Simulation summary

amorphous SiO<sub>2</sub> surface with 4.1 OH groups per nm², band of the O-H stretch of weakly hydrogen-bonded OH bonded to Si (2 modes per cell) at the reacting site before the step O-H* + O-MoOCl3* → (O)2MoOCl2* + HCl (earlier: MoOCl4 binds at O-H and loses Cl as HCl), cell area 1.5 nm² by r²SCAN+rVV10 (remark: such values missed their lab check in r2SCAN+rVV10; one small patch, and a learned potential made the glass) → harmonic vibrational frequency (intensity-weighted average) 3740 1/cm, harmonic band position after H → D exchange 2723 1/cm